Simulation summary

* As4 In6 P1 Sb1 (P3m1): DFT (PBEsol) (remark: without LO-TO splitting) highest optical phonon frequency at Γ 299 1/cm
* Mg2 Ni3 Si1 (R$\bar{3}$m): DFT (PBEsol) (remark: without LO-TO splitting) highest optical phonon frequency at Γ 436 1/cm
* Cu1 Hf1 Pt1 Si2 (I$\bar{4}$m2): DFT (PBEsol) (remark: without LO-TO splitting) highest optical phonon frequency at Γ 556 1/cm
* Al2 Be2 N1 P5 Si2 (P1), -3.6% axial strain along [100] at fixed cross-section: DFT (PBEsol) (remark: without LO-TO splitting) highest optical phonon frequency at Γ 718 1/cm
* In1 Ni3 Sn2 (P6/mmm), ε$_{biax}$ = -3% in the (0001) plane: DFT (r2SCAN) (remark: without LO-TO splitting) highest optical phonon frequency at Γ 284 1/cm
* S2 Se4 Sn3 (P$\bar{3}$m1), ε$_{biax}$ = +3% in the (0001) plane: PET-OMAD-S+D3(BJ) (machine-learned potential) (remark: doubtful: it relaxed to a cell whose proportions differ from the given one's by over 8%; without LO-TO splitting) highest optical phonon frequency at Γ 289 1/cm
* Au1 La2 Rh1 (R3m): hybrid DFT (HSE06) (remark: without LO-TO splitting) highest optical phonon frequency at Γ 135 1/cm
* c-TiS$_{2}$, +4.5% shear deformation between [110] and [001]: PET-OMat-S (machine-learned potential) (remark: without LO-TO splitting) highest optical phonon frequency at Γ 366 1/cm
* Al2 S3 (C2/m): HSE06+D3(BJ) (remark: without LO-TO splitting) highest optical phonon frequency at Γ 561 1/cm
* Al2 S2 Se1 (Cc): DFT (PBEsol) (remark: without LO-TO splitting) highest optical phonon frequency at Γ 493 1/cm
* Cd2 Se4 Te1 Zn3 (R3m): DFT (r2SCAN) (remark: without LO-TO splitting) highest optical phonon frequency at Γ 233 1/cm
* Ag1 Sr2 Zn1 (Amm2): DFT (r2SCAN) (remark: without LO-TO splitting) highest optical phonon frequency at Γ 136 1/cm
* Cd1 La1 Li1 Sc1 (F$\bar{4}$3m): hybrid DFT (HSE06) (remark: without LO-TO splitting) highest optical phonon frequency at Γ 281 1/cm
* C1 N1 V1 Zr1 (P4/nmm): DFT (PBEsol) (remark: without LO-TO splitting) highest optical phonon frequency at Γ 719 1/cm
* As4 Ga2 In5 Sb3 (R3m): PET-OMAD-S (machine-learned potential) (remark: without LO-TO splitting) highest optical phonon frequency at Γ 237 1/cm
* Mo1 Rh1 V2 (P4/mmm): hybrid DFT (HSE06) (remark: without LO-TO splitting) highest optical phonon frequency at Γ 281 1/cm
* C1 Ta2 Zn1 (R3m): DFT (r2SCAN) (remark: without LO-TO splitting) highest optical phonon frequency at Γ 684 1/cm
* Zr2VAl3 (R-3m): hybrid DFT (HSE06) (remark: without LO-TO splitting) highest optical phonon frequency at Γ 456 1/cm
* YHfSb (P4/nmm): DFT (PBEsol) (remark: without LO-TO splitting) highest optical phonon frequency at Γ 183 1/cm
* AsSeCl (P21/m): optB88-vdW (remark: without LO-TO splitting) highest optical phonon frequency at Γ 260 1/cm
* Cs2 I6 Po1 (I4/m), ε$_{biax}$ = +4.5% in the (001) plane: DFT (PBEsol) (remark: without LO-TO splitting) highest optical phonon frequency at Γ 139 1/cm
* Ba2H3Br (P-3m1), +4.5% shear strain between [11-20] and [1-100]: r²SCAN+D4 (remark: without LO-TO splitting) highest optical phonon frequency at Γ 929 1/cm
* Ca1 Cu2 (Imma): hybrid DFT (HSE06) (remark: without LO-TO splitting) highest optical phonon frequency at Γ 206 1/cm
* Mg2SnSiN4 (I-42m), -1.5% uniaxial strain along [100]: DFT (PBEsol) (remark: without LO-TO splitting) highest optical phonon frequency at Γ 776 1/cm